{"formula": "TeSe2", "sg": "P1", "xc": "PBE0@PBE", "calculated bandgap energy [eV]": 1.70}
{"formula": "AuGa", "case": "(001) film, about 10 Å thick, with Al for the outermost Ga", "xc": "revPBE", "calculated bandgap energy [eV]": 0.00}